First-principles data

crystal, system, functional, remark, result
α-cristobalite SiO2(101) with a single-silanol density of 4.9 nm⁻², "band of the C-C stretch of CH3 bonded to C (mixed with the C-C stretch of CH2 bonded to C and Si; one mode per cell) at the reacting site after the step O-H* + Si(nPr)(OMe)3 → O-Si(nPr)(OMe)2* + MeOH, 1.6 nm² cell", r2SCAN+rVV10, the product may have lower forms, mean length of the stretching bonds 1.522 Å; Cartesian force constant between the bond's two atoms (along the bond) 18.7 eV/Å²; share of the named motion in the band 39 %
gas-phase dissociation TeH(NEt2)⁻ (in loosely held pieces) → TeH + NEt2⁻, -, ωB97M-V//ωB97X-D3(BJ), not checked against measurements, dissociation energy at 0 K 1.66 eV
"a single B adatom on bare TiN(111), ending in Ti", -, transition-state theory on RPBE with rev-vdW-DF2's prefactor, the same calculation in r2SCAN+rVV10 missed its lab check on barriers; the program warned about an electronic state; the slab's magnetism may be an artefact, rate per path of hopping in the easiest direction (25 °C) 1.4 s⁻¹; rate per path of hopping in the easiest direction (100 °C) 550 s⁻¹; rate per path of hopping in the easiest direction (250 °C) 510000 s⁻¹; rate per path of hopping in the easiest direction (400 °C) 2.3e+07 s⁻¹
monoclinic zirconium oxide, "silicon dopant on a zirconium site paired with a silicon dopant on a zirconium site (Si_Zr–Si_Zr), charge +1, C1 symmetry, local vibrational mode: the 2nd highest of 3", PBEsol at r2SCAN's lattice, "its lab check passed, but had no case like this", "harmonic wavenumber (72-site cell, one k-point) 871 cm-1"
Ru(CH2CHCHCH2)(PhEt) adsorbed on Ru(0001) precovered with 1.3 PhEt per nm², "1.59 nm² cell, PhEt: ethylbenzene", r2SCAN+rVV10//rev-vdW-DF2, "the same calculation in rev-vdW-DF2 missed its lab check on clean surfaces; an adsorbate's ring lies on the surface, and has nearly left its metal", adsorption energy (negative if bound) -3.06 eV
monoclinic hafnium dioxide, "oxygen vacancy paired with a carbon dopant on an oxygen site (V_O–C_O), on the O site with 4 Hf neighbours at a mean 2.20 Å and the O site with 3 Hf neighbours at a mean 2.08 Å, net spin 1 μB at charge +3 and 0 μB at charge +2, in a metastable form at charge +3", r²SCAN, "it has rearranged away from the named sites; one charge is never the lowest (negative U); such barriers missed their lab check, and real ones can be far lower", classical capture barrier from the configuration-coordinate curves (electron capture at charge +3) 1.60 eV; Marcus capture barrier (electron capture at charge +3) 1.45 eV
am-Ga2O3, "Ga atom (bonded to 5 O; 3.77 Å from the defect) at an O vacancy holding one H (charge +1; as H on metal; the missing O was bonded to 3 Ga; nearest metals Ga at 2.0 Å, Ga at 2.0 Å, Ga at 2.2 Å, Ga at 3.1 Å and Ga at 3.3 Å)", r²SCAN, such values missed their lab check; a learned potential made the glass, quadrupole coupling C_Q of ⁷¹Ga 28.9 MHz; field-gradient asymmetry η 0.86
elemental silicon (Si), "zinc on a lattice site paired with tellurium on a lattice site (Zn_Si–Te_Si), charge +1, spin 1/2, about Cs symmetry, nucleus: Si with 4 Si at 2.36 to 2.37 Å, 2.36 Å from the atom with the most spin, mean of 2 alike", PBEsol on HSE06 geometries, probably depends on the cell's size, net spin on the atom (in its Voronoi cell) 0.027 electrons
amorphous In-Zn oxide (In:Zn = 1:2), "O atom (neighbours In at 2.14 Å (which has 5 O), In at 2.14 Å (6 O), In at 2.16 Å (6 O); 2.52 Å from the defect) at interstitial H (charge -1; as H on metal; nearest metals Zn at 1.6 Å, In at 2.2 Å, Zn at 2.4 Å, In at 3.1 Å and Zn at 3.1 Å)", LAK ΔSCF on r2SCAN geometries, "not checked against measurements; a learned potential made the glass; usually not the lowest form at this charge; without the cell's charged background, about 0.2 eV higher per unit of positive charge", core-level O 1s binding-energy shift (relative to its element's mean in the defect-free film) -0.68 eV
amorphous gallium zinc oxide with an atomic Ga:Zn ratio of 1:1, "Ga atom (with a share of the trapped electrons; neighbours O at 1.91, 1.92 and 1.99 Å; nearest metal Zn at 2.53 Å; 1.58 Å from the defect) at an O vacancy with one H 2.5 Å away (charge -1; as H on metal; the missing O was bonded to 1 Ga and 2 Zn; the metals nearest to the vacant site are Ga at 1.6 Å, Zn at 1.7 Å, Zn at 2.2 Å, Ga at 2.9 Å and Ga at 3.3 Å)", LAK ΔSCF on r2SCAN geometries, "not checked against measurements; a learned potential made the glass; metals trap two of the electrons; without the cell's charged background, about 0.2 eV higher per unit of positive charge", core-level Ga 2p binding-energy shift (relative to its element's mean in the defect-free film) -0.36 eV
amorphous indium zinc oxide with an atomic In:Zn ratio of 1:1, "O atom (bonded to 3 In and 1 Zn at 1.94 to 2.55 Å), defect-free, quenched sample 5", r²SCAN, such values missed their lab check; a learned potential made the glass, quadrupole coupling C_Q of ¹⁷O -1.37 MHz; field-gradient asymmetry η 0.81
bare Al(111), "ordered monolayer of the thiol C12H10S (R-SH → RS* + ½ H2, R = biphenyl-4-yl)", r2SCAN+rVV10 on rev-vdW-DF2 geometries, "not checked against measurements; a thicker slab binds a little more weakly; a small difference, which magnifies errors", "reaction energy per added molecule (on going from 3.63 to 4.15 per nm², negative if favourable) -0.9 eV; reaction energy per added molecule (on going from 4.15 to 4.84 per nm², negative if favourable) -1.3 eV"
the reaction cyclo[C(CHCH2)CCHCHCH]* → cyclo[C(CHCH2)CCCHCH]* + H* on Al-terminated NiAl(100), -, RPBE//rev-vdW-DF2, -, activation barrier from the adsorbed reactant 1.33 eV
cubic yttrium(III) oxide, "silicon dopant on an yttrium site (Si_Y), on the Y site with 6 O neighbours at a mean 2.28 Å, net spin 0 μB at charge -1 and 1 μB at charge -2, in a metastable form at charge -2", r²SCAN, it has rearranged away from the named sites; one charge would lose its carrier to a band, mass-weighted displacement ΔQ between the charge states (-1/-2) 2.78 amu^½ Å; largest displacement of an atom between the charge states (-1/-2) 0.14 Å
SiH2I2* → SiH2I* + I* step on Ni/Si-terminated NiSi(111) carrying 1.9 preadsorbed acetylacetonate (acac) ligands per nm², "1.54 nm² cell, acac: acetylacetonate", harmonic transition-state theory on RPBE//rev-vdW-DF2, "no saddle was found on the path; the reactant is unbound in this method, so this means little", log10 of the forward rate constant in s⁻¹ (200 °C) 10.2; log10 of the forward rate constant in s⁻¹ (300 °C) 10.8; log10 of the forward rate constant in s⁻¹ (400 °C) 11.2
cluster of 3 Mo atoms on the bare IrO2(110) surface, "lowest form found, unreacted with the surface", r2SCAN+rVV10, this method missed its lab check; may include a change of the surface itself; rests on an intact structure that is metastable against reacting with the surface; the thin slab distorts, binding energy per atom against isolated adatoms (positive if bound) 0.34 eV; energy to detach one atom as an isolated adatom 0.28 eV; energy per atom relative to the bulk metal 0.57 eV; binding energy per atom against free atoms (positive if bound) 5.42 eV